DFT results

Task: estimate the DFT (r2SCAN) result for Au1 Ca1 Mg2 (space group Cmcm, No. 63).
Answer: elastic constant (C44) 19.2 GPa, elastic constant (C55) 40.0 GPa and elastic constant (C66) 28.5 GPa

Task: estimate the DFT (r2SCAN) result for Ni1 Sn1 Tb1 (space group Pnma, No. 62).
Answer: elastic constant (C44) 51.5 GPa, elastic constant (C55) 51.6 GPa and elastic constant (C66) 52.6 GPa

Task: estimate the r2SCAN+U result for weberite-type Ag2ZnFeF7.
Answer: elastic constant (C11) 143 GPa, elastic constant (C12) 71.5 GPa, elastic constant (C13) 56.3 GPa, elastic constant (C22) 112 GPa, elastic constant (C23) 66.0 GPa and elastic constant (C33) 104 GPa

Task: estimate the DFT (r2SCAN) result for SrMg7Zn5 (space group Imm2).
Answer: elastic constant (C44) 33.0 GPa, elastic constant (C55) 31.2 GPa and elastic constant (C66) 28.1 GPa

Q: What does DFT (r2SCAN) give for Ca3Au2Si4 (space group C2/m)?
A: The elastic constant (C44) is 45.7 GPa, the elastic constant (C55) is 57.7 GPa, the elastic constant (C66) is 43.3 GPa, the elastic constant (C15) is -18.3 GPa, the elastic constant (C25) is -22.6 GPa and the elastic constant (C35) is -28.0 GPa.

Task: estimate the DFT (r2SCAN) result for Ca1 La1 Sn6 (space group P4/mmm, No. 123).
Answer: elastic constant (C11) 82.0 GPa, elastic constant (C12) 41.6 GPa, elastic constant (C13) 40.8 GPa, elastic constant (C33) 77.3 GPa, elastic constant (C44) 29.3 GPa and elastic constant (C66) 34.8 GPa

Q: What does DFT (r2SCAN) give for As3 Ge1 Zn2 (space group Cc, No. 9)?
A: The elastic constant (C44) is 12.4 GPa, the elastic constant (C55) is 20.1 GPa, the elastic constant (C66) is 30.1 GPa, the elastic constant (C15) is 7.9 GPa, the elastic constant (C25) is -7.3 GPa and the elastic constant (C35) is -0.2 GPa.

Task: estimate the DFT (r2SCAN) result for Li1 Rh1 (space group P-6m2, No. 187).
Answer: elastic constant (C11) 291 GPa, elastic constant (C12) 129 GPa, elastic constant (C13) 27.3 GPa, elastic constant (C33) 181 GPa and elastic constant (C44) 20.7 GPa

Task: estimate the DFT (r2SCAN) result for Ca2YPtO6 (space group P21/c).
Answer: elastic constant (C46) 4.4 GPa

Task: estimate the DFT (r2SCAN) result for Ba1 Bi2 Ga2 O7 (space group C2, No. 5).
Answer: elastic constant (C46) 0.2 GPa

Q: What does DFT (r2SCAN) give for Cr1 O5 Sr2 (space group C2/m, No. 12) (remark: elastically unstable)?
A: The elastic constant (C46) is -30.5 GPa.

Q: What does DFT (r2SCAN) give for Mg5HfPt6 (space group Cmmm)?
A: The elastic constant (C11) is 209 GPa, the elastic constant (C12) is 99.1 GPa, the elastic constant (C13) is 122 GPa, the elastic constant (C22) is 214 GPa, the elastic constant (C23) is 121 GPa and the elastic constant (C33) is 184 GPa.